Rb2TeBr4I2 (I4/m)
functional: HISS
computed widest gap near the Fermi level: 2.498 eV
computed gap between filled and empty levels: 2.498 eV

rhombohedral Nb7Pt (R-3m), gold substituting for platinum, 1 in 4
functional: DFT-r2SCAN
lattice constant a: 9.337 Å
lattice constant c: 11.21 Å
mean distance from the doped site to its 14 nearest neighbours: 3.051 Å
change in volume per atom: 0.480 %

(110) cubic MgTaRu2 surface (Fm-3m), 8.8 Å film
functional: WC
computed band gap: 0.00 eV

(100) tetragonal SrRuPF surface (P4/nmm), 8.0 Å film
functional: r2SCAN+SOC
remark: doubtful: it includes the strain energy of another functional's geometry
surface energy: 1.32 J/m2